formula	space group	system	theory	surface energy γ [J/m²]
(0 0 1)-oriented triclinic Ba2Se3 surface	No. 2	19.5 Å thick film	DFT-r2SCAN	0.26